Relaxed structures from a DFT study of perovskite SrZrO3 with 1 Bi for Sr and 1 K for Sr in 8 formula units; lowest arrangement found, stress-free

They can include metastable forms, forms that only their symmetry keeps from distorting, and reference structures, such as a clean host or a free molecule. Many lattices were held, and may come from another functional. Learned potentials proposed many of the starting structures, and made any amorphous part.

A crystal, started in the perovskite structure (BiKSr6Zr8O24), loosely relaxed in PBEsol with the lattice free:
{"group": "Pm", "cell": {"a": 8.155, "b": 8.193, "c": 8.232, "beta": 90.36}, "sites": [["Bi", "1a", 0.5236, 0, 0.9661], ["K", "1a", 0.9961, 0, 0.5067], ["O", "1a", 0.2216, 0, 0.2135], ["O", "1a", 0.3098, 0, 0.7686], ["O", "1a", 0.6855, 0, 0.7379], ["O", "1a", 0.7757, 0, 0.2722], ["O", "1b", 0.1944, 0.5, 0.7265], ["O", "1b", 0.2686, 0.5, 0.2803], ["O", "1b", 0.7086, 0.5, 0.2169], ["O", "1b", 0.7806, 0.5, 0.8108], ["O", "2c", 0.2229, 0.2312, 0.5003], ["O", "2c", 0.2846, 0.2881, 0.9982], ["O", "2c", 0.4997, 0.2261, 0.2996], ["O", "2c", 0.5003, 0.2985, 0.7233], ["O", "2c", 0.7033, 0.2067, 0.0011], ["O", "2c", 0.7828, 0.2946, 0.5039], ["O", "2c", 0.9973, 0.2098, 0.7967], ["O", "2c", 0.9973, 0.2826, 0.2132], ["Sr", "1a", 0.478, 0, 0.5021], ["Sr", "1a", 0.9839, 0, 0.0192], ["Sr", "1b", 0.0212, 0.5, 0.4714], ["Sr", "1b", 0.0253, 0.5, 0.9966], ["Sr", "1b", 0.5027, 0.5, 0.4833], ["Sr", "1b", 0.5089, 0.5, 0.9816], ["Zr", "2c", 0.2468, 0.2527, 0.7467], ["Zr", "2c", 0.2537, 0.247, 0.2448], ["Zr", "2c", 0.7484, 0.2503, 0.2546], ["Zr", "2c", 0.7543, 0.2584, 0.7456]]}

A crystal, started in the perovskite structure (1 Bi, 1 K, 24 O, 6 Sr and 8 Zr atoms), loosely relaxed in PBEsol with the lattice free:
40
Lattice="8.199 -0.007 0.0008 -0.007 8.1838 -0.0469 0.0008 -0.0469 8.1843" pbc="T T T"
K 8.146 4.031 0.041
O 5.832 6.394 -0.027
O 2.348 6.534 -0.005
Sr 8.155 8.016 0.147
O 4.084 1.573 1.688
O 2.405 4.063 1.758
O 5.755 4.057 1.797
O 8.185 5.994 1.772
Zr 6.158 2.029 2.01
Zr 6.112 6.124 2.013
Zr 2.007 2.053 2.069
Zr 2.034 6.124 2.05
O 0.001 2.332 2.329
O 1.775 -0.007 2.428
O 6.427 -0.017 2.354
O 4.077 6.327 2.444
Sr 4.142 4.204 3.943
Sr 4.116 0.133 3.972
O 2.481 2.291 4.081
O 5.751 2.256 4.059
O 1.701 5.793 4.089
O 6.441 5.824 4.063
Sr 8.136 7.961 4.107
Sr 8.108 4.024 4.196
O 0.013 1.828 5.699
O 5.881 -0.035 5.764
O 2.412 -0.026 5.853
O 4.079 5.785 5.886
Zr 2.009 2.043 6.076
Zr 6.167 1.998 6.13
Zr 2.033 6.109 6.101
Zr 6.113 6.126 6.113
O 6.318 4.039 6.269
O 8.191 6.467 6.322
O 1.889 4.044 6.417
O 4.096 2.122 6.634
Bi 3.87 0.246 8.002
Sr 4.095 4.235 8.058
O 1.888 1.47 8.172
O 6.46 1.631 8.16

A crystal, started in the perovskite structure (1 Bi, 1 K, 24 O, 6 Sr and 8 Zr atoms), relaxed in PBEsol with the lattice free:
40
Lattice="8.1783 -0.0029 -0.0019 -0.0029 8.1965 0.0496 -0.0019 0.0495 8.1725" pbc="T T T"
O 2.284 1.683 0.017
O 1.73 6.412 0.04
Sr 0.008 0.091 0.182
Sr 0.039 4.279 0.176
O 8.156 2.259 1.624
O 2.249 4.097 1.908
O 5.88 4.08 1.877
O 4.082 6.572 1.892
Zr 6.12 2.059 2.034
Zr 2.017 2.048 2.062
Zr 6.12 6.141 2.105
Zr 2.023 6.17 2.116
O 8.161 5.79 2.275
O 4.082 1.814 2.439
O 1.669 8.198 2.426
O 6.486 8.187 2.534
Sr 4.052 4.016 3.901
O 1.657 2.314 4.115
O 6.564 2.288 4.109
O 5.799 5.797 4.132
O 2.394 5.863 4.134
Sr 4.061 8.062 4.076
Sr 0.011 4.226 4.232
Bi 8.001 0.298 4.336
O 5.991 0.043 5.667
O -0.003 6.506 5.699
O 4.102 2.378 5.817
O 2.34 0.047 5.857
Zr 2.057 2.101 6.166
Zr 6.1 2.134 6.196
Zr 2.043 6.193 6.155
Zr 6.118 6.159 6.166
O 8.171 1.631 6.33
O 1.65 4.142 6.388
O 6.553 4.128 6.417
O 4.101 6.137 6.454
Sr 4.019 8.119 8.102
O 5.869 1.635 8.18
K 4.037 4.094 8.153
O 6.435 6.494 8.209

A crystal, started in the perovskite structure (1 Bi, 1 K, 24 O, 6 Sr and 8 Zr atoms), relaxed in r2SCAN+rVV10 with the lattice free:
40
Lattice="8.212 -0.0016 -0.0057 -0.0016 8.217 0.0408 -0.0057 0.0408 8.1901" pbc="T T T"
O 6.456 6.475 0.028
Sr 0.015 0.084 0.173
Sr 0.056 4.276 0.179
O 8.19 2.248 1.642
O 2.243 4.11 1.89
O 5.929 4.086 1.857
O 4.104 6.543 1.895
Zr 6.146 2.061 2.035
Zr 2.023 2.053 2.065
Zr 6.144 6.148 2.1
Zr 2.031 6.181 2.111
O 8.197 5.829 2.274
O 4.105 1.826 2.409
O 1.75 8.219 2.368
O 6.476 8.202 2.542
Sr 4.057 4.023 3.903
O 6.566 2.297 4.116
O 1.724 2.352 4.114
O 5.847 5.792 4.139
O 2.387 5.884 4.137
Sr 4.059 8.093 4.063
Sr 0.013 4.228 4.226
Bi 7.962 0.256 4.378
O 6.034 0.034 5.645
O 8.2 6.526 5.727
O 4.122 2.374 5.837
O 2.355 0.043 5.887
Zr 2.063 2.102 6.165
Zr 6.114 2.146 6.21
Zr 2.05 6.205 6.164
Zr 6.128 6.153 6.183
O 8.199 1.623 6.306
O 6.575 4.13 6.443
O 1.653 4.151 6.39
O 4.117 6.142 6.459
Sr 4.011 8.146 8.149
O 5.904 1.62 8.188
O 2.276 1.766 8.194
K 4.042 4.093 8.174
O 1.735 6.463 8.218

A crystal, started in the perovskite structure (BiKSr6Zr8O24), relaxed in LDA with the lattice free:
{"group": "Pm", "cell": {"a": 8.111, "b": 8.088, "c": 8.128, "beta": 90.7}, "sites": [["Bi", "1a", 0.5191, 0, 0.9634], ["K", "1b", 0.992, 0.5, 0.5091], ["O", "1a", 0.1972, 0, 0.7219], ["O", "1a", 0.2745, 0, 0.2971], ["O", "1a", 0.687, 0, 0.2103], ["O", "1a", 0.7784, 0, 0.8064], ["O", "1b", 0.224, 0.5, 0.1907], ["O", "1b", 0.3036, 0.5, 0.7807], ["O", "1b", 0.7105, 0.5, 0.711], ["O", "1b", 0.7856, 0.5, 0.2642], ["O", "2c", 0.0024, 0.2826, 0.802], ["O", "2c", 0.2296, 0.282, 0.5016], ["O", "2c", 0.3009, 0.1973, 0.0013], ["O", "2c", 0.5003, 0.2942, 0.2899], ["O", "2c", 0.502, 0.195, 0.7255], ["O", "2c", 0.7106, 0.2843, 0.9993], ["O", "2c", 0.7797, 0.1981, 0.5006], ["O", "2c", 0.9999, 0.2102, 0.2155], ["Sr", "1a", 0.017, 0, 0.4769], ["Sr", "1a", 0.023, 0, 0.9879], ["Sr", "1a", 0.5153, 0, 0.4869], ["Sr", "1b", 0.4781, 0.5, 0.5116], ["Sr", "1b", 0.4944, 0.5, 0.0206], ["Sr", "1b", 0.9751, 0.5, 0.017], ["Zr", "2c", 0.2488, 0.2507, 0.7496], ["Zr", "2c", 0.2525, 0.2504, 0.2496], ["Zr", "2c", 0.7484, 0.2499, 0.2508], ["Zr", "2c", 0.7554, 0.2517, 0.7476]]}
